First-principles data

r²SCAN+D3(BJ) gives HfSnSe3Te (P3m1) a mean atomic volume of 27.1 A^3/atom. rSCAN gives TaIrGe (F-43m, cubic) (+1% biaxial strain in the (110) plane) a mean atomic volume of 18.0 A^3/atom. PET-MAD-S 1.6 (machine-learned potential) predicts that RuCuZn (P4/nmm) has a mean atomic volume of 12.8 A^3/atom. DFT-r2SCAN gives BaMg2Ag4 (I4/mmm) a mean atomic volume of 22.4 A^3/atom.